bare amorphous Al2O3, reaction Al* + SiCl4(g) → [1 Si in Al's place, with 1 Cl adsorbed]* + AlCl3(g) at a top Al atom (originally bonded to 3 O), 1.11 nm² cell by HSE06-D3(BJ)//r2SCAN+rVV10 (remark: not checked against measurements; one patch of a glass that a learned potential made) → reaction energy of the conversion -1.40 eV